Computed values

| Compound | System | Theory | Remark | C_Q(¹¹⁵In) [MHz] |
|---|---|---|---|---|
| a-InGaZnO$_{4}$ model prepared by cooling at 3 K/ps | In atom (bonded to 5 O at 2.07 to 2.24 Å), defect-free, quenched sample 1 | HSE06 on r2SCAN geometries | such values missed their lab check, which had only other elements; a learned potential made the glass | -153 |